Simulation summary

At the r²SCAN+rVV10 level, Ba3AlBi3 (Cmce) shows a density of 6.26 g/cm³, an energy above competing phases of -27 meV/atom and a cohesive energy of 3.55 eV/atom. According to r²SCAN, Ru3Ga (C2/m) has a density of 11.37 g/cm³, an energy above competing phases of 84 meV/atom, a cohesive energy of 5.51 eV/atom and a states at Fermi level of 0.87 per eV per atom.